YAgSn2S4 (space group P2/m), -1% uniaxial strain along [001] by PET-OMat-S (machine-learned potential) → strain energy per atom 0.464 meV atom⁻¹, uniaxial stress σ (positive in tension) -0.570 GPa
SrThCl6 (space group R-3), +1.5% shear strain between [11-20] and [0001] by RS-DDH (remark: doubtful: the k-points may have missed a band edge, or a crossing of bands) → calculated E_g 8.24 eV
Zn2Pb2Bi3As (space group C2) by r2SCAN meta-GGA → mean atomic volume 33.4 Å^3/atom
ordered ZnSe0.4Te0.6 (space group I-4m2) by r2SCAN meta-GGA → electron effective mass 0.12 m₀
Zn2SiO4 phase III, +1.5% shear strain between [001] and [010] by N12 → calculated E_g 3.31 eV; vs observed: unstrained Zn2SiO4 (willemite, R-3): band gap = 5.4 eV
Ga2SbTe4 (space group I4/m) by HSE06 hybrid DFT → B_0 15 GPa
Pb2ZnSSe2 (space group Imm2) by AM05 (remark: without LO-TO splitting) → ω_max(Γ) 276 cm-1
RuPt2 (space group P-3m1) by BEEF-vdW → density of states within about 0.2 eV of the Fermi energy 1.407 states/eV per atom, average band velocity magnitude at E_F 3.845 10⁵ m/s, isotropically averaged Drude plasma energy 7.019 eV, ab-plane unscreened plasma frequency 7.423 eV, intraband plasma energy for polarisation parallel to the c axis 6.133 eV, direction-averaged resistivity scaling figure of merit (ρ_0λ) 5.139 10⁻¹⁶ Ω m²
Li2PbS3 (space group Imm2) by DFT-LDA → hole conductivity effective mass (directional harmonic mean) 0.415 m₀
pyrochlore Lu2V2O7 (space group Fd-3m), at 12 GPa by r2SCAN meta-GGA → mean atomic volume 10.5 Å^3/atom
Ta2W2Al (space group I4/mmm) by DFT (PBEsol) → formation enthalpy -0.04 eV atom⁻¹
Ir5Au (space group P4/mmm) by SG4 → elastic stiffness c33 467.1 GPa, elastic stiffness c44 162.5 GPa, Poisson's ratio (Hill) 0.291, isotropic aggregate V_P 5.003 km s⁻¹, polycrystalline transverse sound velocity 2.716 km s⁻¹, Debye temperature Θ_D from the average sound velocity 369.8 K